DFT results

Compound & Symmetry & Case & expt. & Method & Remark & Result \\
\hline
cubic CaAuBi & - & Ag atom occupying a Ca lattice site, substitution level 1/8 & - & PBEsol & - & near-Fermi-level density of states (DOS, window half-width ≈ 0.4 eV) 0.167 states/eV per atom \\
Ca$_{4}$ZnCu$_{5}$Al$_{2}$ & Amm2 & - & - & PET-MAD-S 1.6 (machine-learned potential) & - & heat of formation -0.20 eV atom⁻¹ \\
WS$_{2}$ & Pmn2$_{1}$ & - & WS2 (tungstenite, hexagonal, P63/mmc): density = 7.5 g/cm³ (283 K) & r2SCAN+D3(BJ) & - & calculated density 7.480 g/cm3; average nearest-neighbor distance ⟨d$_{NN}$⟩ 2.408 Å; lattice parameter a 3.235 Å; b lattice parameter 5.694 Å; unit cell dimension c 11.95 Å; mean nearest-neighbour (NN) distance of sulfur for a coordination number of 3 2.435 Å \\
Mg$_{2}$CdZn$_{2}$Se$_{5}$(100) surface & Imm2 & 4.1 Å thick film & - & LDA & - & ionization potential (IP) 6.24 eV \\
In$_{3}$SbTe$_{2}$(10$\bar{1}$0) surface & P$\bar{3}$m1 & 14.9 Å thick film & - & PBEsol & - & workfunction 4.40 eV \\
CdHgZn2Te4 & P-4m2 & - & - & Stillinger-Weber (force field) & - & c$_{44}$ 19.59 GPa; ν (Hill average) 0.329 \\
Sr2Cu & - & (110) film, about 8 Å thick, with Au for the outermost Cu & - & EV93 & - & near-Fermi-level density of states (DOS, window half-width ≈ 0.2 eV) 1.040 states/eV per atom \\
AgBC$_{4}$N$_{4}$ & P$\bar{4}$3m & - & - & evGW0@PBEsol & - & calculated energy gap 8.18 eV \\
Ni3Si & Pm-3m & Na substituting for Si, 1 in 8 & - & r2SCAN-L & doubtful: it includes the strain energy of another functional's geometry & substitution energy 3.44 eV \\
La$_{5}$PSe$_{4}$(001) surface & I4/mmm & 15.0 Å thick film & - & r2SCAN+rVV10 & - & surface formation energy 0.77 J/m^2 \\
RuIr$_{2}$Co$_{2}$ & R$\bar{3}$m & - & - & PBEsol & - & calculated energy gap 0.00 eV \\
Mg3Zn5S5Se3 & Pm & - & - & LDA & - & calculated largest energy gap near the Fermi level 1.553 eV; calculated occupied-unoccupied gap 1.553 eV \\
IrRhIn$_{2}$(110) surface & Fm$\bar{3}$m & 9.1 Å thick film & - & PBEsol & doubtful & near-Fermi-level density of states (DOS, window half-width ≈ 0.2 eV) 0.518 states/eV per atom \\
TaNb$_{3}$Ru$_{4}$(110) surface & P4/mmm & 8.6 Å thick film & - & HSE12s & - & calculated energy gap 0.00 eV \\
TaNb$_{3}$Cr$_{4}$B$_{8}$ & Cm & - & - & PBEsol & - & calculated energy gap 0.00 eV \\
Pt$_{3}$SeS$_{5}$ & - & ultrathin sheet & - & r2SCAN & doubtful & CBM depth below vacuum 4.42 eV \\